Calculated properties

## GaZnY (space group #186), under 12 GPa
PET-OMAD-S (machine-learned potential) results
lowest optical phonon at the zone centre (negative if imaginary): 133.8 cm⁻¹

## LuNa3BrCl5 (space group #1)
HSE06 results
lowest optical phonon at the zone centre (negative if imaginary): 56.81 cm⁻¹

## CdZnMg3 (space group #44), under 2 GPa
PBEsol results
lowest optical phonon at the zone centre (negative if imaginary): 50.80 cm⁻¹

## Cu4CaAs2 (space group #166)
MACE-MPA-0 (machine-learned potential) results
lowest optical phonon at the zone centre (negative if imaginary): 66.16 cm⁻¹

## ZnCdSeTe (space group #156)
Stillinger-Weber (force field) results
lowest optical phonon at the zone centre (negative if imaginary): 39.85 cm⁻¹

## Pb2MnO2Cl2 (space group I4/mmm)
r2SCAN+rVV10 results
lowest optical phonon at the zone centre (negative if imaginary): 40.98 cm⁻¹

## NiNb5 (space group #65), under 10 GPa
PET-MAD-S 1.6 (machine-learned potential) results
lowest optical phonon at the zone centre (negative if imaginary): 116.2 cm⁻¹

## AlZn2Ti3 (space group #123)
HSEsol results
lowest optical phonon at the zone centre (negative if imaginary): 116.5 cm⁻¹

## GeNH6F (space group #160)
vdW-DF3-opt1 results
lowest optical phonon at the zone centre (negative if imaginary): -228.4 cm⁻¹

## GaCu2BS4 (space group #82), under uniaxial strain of +1.5% in the [100] direction
HSE06 results
lowest optical phonon at the zone centre (negative if imaginary): 81.59 cm⁻¹

## Sr2AlVO6 (space group Fm-3m)
PET-MAD-S 1.6 (machine-learned potential) results
lowest optical phonon at the zone centre (negative if imaginary): 145.7 cm⁻¹

## IrRuMnNb (space group #216), (111) plane strained biaxially by +1%, remaining dimensions unchanged
r2SCAN results
lowest optical phonon at the zone centre (negative if imaginary): 171.2 cm⁻¹

## AlWO4 (space group #65), biaxially strained by +2% in the (001) plane
LDA results
lowest optical phonon at the zone centre (negative if imaginary): 154.5 cm⁻¹

## Hf2AlC (space group R3m), on the lattice of Hf2GaC
r2SCAN results
lowest optical phonon at the zone centre (negative if imaginary): 141.3 cm⁻¹

## Cd5MgTe6 (space group #21), +1.5% shear, axes [010] and [001]
r2SCAN results
lowest optical phonon at the zone centre (negative if imaginary): 35.51 cm⁻¹

## CuNa4KO2Se (space group #123)
PBEsol results
lowest optical phonon at the zone centre (negative if imaginary): 70.58 cm⁻¹
mean electronic relative permittivity: 3.644
long-wavelength refractive index (mean over directions): 1.909

## Mg2SiO4 (magnesium orthosilicate) (space group #164), under uniaxial strain of -1.2% in the [1-100] direction
PBEsol results
lowest optical phonon at the zone centre (negative if imaginary): 143.6 cm⁻¹
mean electronic relative permittivity: 2.899
long-wavelength refractive index (mean over directions): 1.703
observed: unstrained Mg2SiO4 (forsterite): refractive index = 1.67 (at 589 nm, single value for birefringent crystal)

## In4GaP2As3 (space group #44)
SevenNet-l3i5+D3(BJ) (machine-learned potential) results
lowest optical phonon at the zone centre (negative if imaginary): 45.39 cm⁻¹

## Al2FeMn (space group #225)
HSE12s results
lowest optical phonon at the zone centre (negative if imaginary): 155.8 cm⁻¹

## Zr2Cu4Se3S3 (space group #8)
PBEsol results
lowest optical phonon at the zone centre (negative if imaginary): 43.73 cm⁻¹

## Pt3Ru2 (space group #166)
PET-OMat-S (machine-learned potential) results
lowest optical phonon at the zone centre (negative if imaginary): 48.31 cm⁻¹

## Al4AsSb3 (space group #156)
LDA results
lowest optical phonon at the zone centre (negative if imaginary): 40.57 cm⁻¹

## Au3Mg2Ca (space group #123)
PET-OMat-S (machine-learned potential) results
lowest optical phonon at the zone centre (negative if imaginary): 49.82 cm⁻¹

## CoB (cobalt monoboride) (space group #62), +1.5% shear, axes [001] and [010]
HISS results
lowest optical phonon at the zone centre (negative if imaginary): 194.6 cm⁻¹

## TaRhAl (space group Imma)
MACE-MPA-0 (machine-learned potential) results
lowest optical phonon at the zone centre (negative if imaginary): 57.89 cm⁻¹

## CdSrAsI (space group #166), biaxially strained by +2% in the (0001) plane
PET-OMat-S+D3(BJ) (machine-learned potential) results
lowest optical phonon at the zone centre (negative if imaginary): 27.29 cm⁻¹

## r-BN (space group R3m), at 1.5 GPa
GFN1-xTB (tight binding) results
lowest optical phonon at the zone centre (negative if imaginary): 626.4 cm⁻¹

## HgAu2SiTe4 (space group #121)
PET-MAD-S 1.6 (machine-learned potential) results
lowest optical phonon at the zone centre (negative if imaginary): 13.89 cm⁻¹

## Zn5Cd2S4Se3 (space group #160)
PET-OMAD-S (machine-learned potential) results
lowest optical phonon at the zone centre (negative if imaginary): 26.33 cm⁻¹
mean lattice thermal conductivity at 300 K: 5.425 W/(m K)
lattice thermal conductivity across the c axis at 300 K: 5.826 W/(m K)
lattice thermal conductivity along the c axis at 300 K: 4.624 W/(m K)
mean lattice thermal conductivity at 300 K with a single isotope of each element: 5.591 W/(m K)

## Mg5S4Se (space group #139)
r2SCAN results
lowest optical phonon at the zone centre (negative if imaginary): 83.24 cm⁻¹
mean lattice thermal conductivity at 300 K: 7.644 W/(m K)
lattice thermal conductivity across the c axis at 300 K: 8.775 W/(m K)
mean lattice thermal conductivity at 300 K with a single isotope of each element: 7.827 W/(m K)

## V3Ta2CN4 (space group #156)
PBEsol results
lowest optical phonon at the zone centre (negative if imaginary): 112.9 cm⁻¹
resistivity from phonons at 300 K (in the basal plane): 23.18 μΩ cm
resistivity from phonons at 300 K (along c): 203.7 μΩ cm
electron-phonon coupling constant λ: 0.248
electrons' mean free path at 300 K: 5.881 nm

## SnCaC4N4S4 (space group #5), at the lattice parameters of CaPbC4N4S4
PET-OMAD-S (machine-learned potential) results
lowest optical phonon at the zone centre (negative if imaginary): 32.20 cm⁻¹